Compound  Symmetry  Theory  Mass density [g/cm3]  Formation energy ΔEcp relative to the most competing phases [meV atom⁻¹]
(PCl3)(P4O9)  R3  r2SCAN+D4  2.03  74